DFT results

compound; space group; system; functional; remark; electron affinity [eV]
tungsten dinitride(101̄1) slab; P6₄22; slab thickness = 11.9 Å; DFT-PBEsol; -; 4.9
Cs2TlSb; Imm2; (100) surface, 13.8 Å film; HLE16; -; 1.4
MgO₆Sn₄Zn; Cm; sheet, 2-layer slab; DFT (LDA); doubtful; 3.7
aluminum selenide; P3m1; sheet, 1-layer-thick film; sX-LDA; doubtful; 5.3
AsSbSnZn(010) slab; Cc; slab thickness = 8.6 Å; DFT (LDA); -; 4.5
Sr2CaO3; P-3m1; (10-10) surface, 6.1 Å film; hybrid DFT (HSE06); -; 1.8
zinc metasilicate(010) slab; Pnc2; slab thickness = 10.8 Å; DFT (r2SCAN); -; 3.6
Cl₅Fr₂OTa(100) slab; I4mm; slab thickness = 3.5 Å; r²SCAN+D3(BJ)-ATM; -; 3.4
Ba₂F₂Fe₂OSe₂(100) slab; I4/mmm; slab thickness = 4.1 Å; hybrid DFT (HSE06); -; 3.1
BiLiSn₃Te₅(112̄0) slab; R3m; slab thickness = 6.6 Å; DFT-PBEsol; -; 4.3
cobalt chromate(110) slab; Cmcm; slab thickness = 8.9 Å; r²SCAN+rVV10; -; 4.7
CdHg2SeTe2; Cmc21; (100) surface, 13.5 Å film; DFT (LDA); -; 4.7
Br₃FeTl(010) slab; Pnma; slab thickness = 7.6 Å; hybrid DFT (HSE06); -; 3.2
Ag₃AuSe₂(101̄0) slab; R32; slab thickness = 8.4 Å; MS-B86bl; -; 4.7
O₄TaV(001) slab; P2₁/c; slab thickness = 5.0 Å; DFT (r2SCAN); -; 4.4
GeN₂Sr(110) slab; I4̄2d; slab thickness = 8.0 Å; DFT (LDA); -; 2.5